First-principles data

| Compound | Symmetry | System | Functional | Remark | Density of states within about 0.2 eV of the Fermi level [states/eV per atom] |
|---|---|---|---|---|---|
| trigonal Ag₃In(101̄0) surface | #164 | thickness t = 7.8 Å | LDA | - | 0.329 |
| Pt2SSe3 | P2/m | sheet, 2 layers | r²SCAN+rVV10 | doubtful | 0.102 |
| tetragonal KIn₄(1 0 0) surface | #139 | thickness t = 9.9 Å | r²SCAN+D3(BJ) | - | 0.527 |
| C16 Zr₂Rh | - | - | PBEsol | - | 1.362 |